DFT-PBEsol run on (101) surface of α-cristobalite SiO2 with 4.9 Q³ silanols/nm², band of the O-H stretch of hydrogen-bonded OH bonded to Si (the highest in wavenumber of 3 such; one mode per cell) at the reacting site after the step O-SiMe3* + Sn(NMe2)4 → O-Sn(NMe2)3* + SiMe3(NMe2) (earlier: SiMe3(NMe2) binds at O-H and loses NMe2 as HNMe2), 1.6 nm² cell (remark: not checked against measurements; the product may have lower forms; rough, from few k-points) finished: integrated IR absorption intensity per cell, summed over both in-plane polarisations = 930 km/mol